Calculated properties

Calculations on Sb substituting for Si at the coincidence interface of C54 TiSi2(001) with Si-terminated 3C-SiC(111) (substituting for Si 1.1 Å from the interface plane, one solute atom per 0.59 nm², matched at 3:7 surface cells, rotated by 10.7°, SiC strained by 1.6% and 1%, with a the shortest axis and c the longest) with DFT-r2SCAN (remark: not checked against measurements; an idealized interface, with no sites tried inside the SiC) yield a segregation energy from a substitutional site in bulk TiSi2 (negative if bound) of 0.06 eV.
Calculations on Ru substituting for Ti at the (131) twin boundary in C54 TiSi2 (substituting on the most open Ti site, one solute atom per 0.73 nm², with a the shortest axis and c the longest) with DFT-r2SCAN (remark: not checked against measurements) yield a segregation energy from a substitutional site in bulk TiSi2 (negative if bound) of -0.06 eV.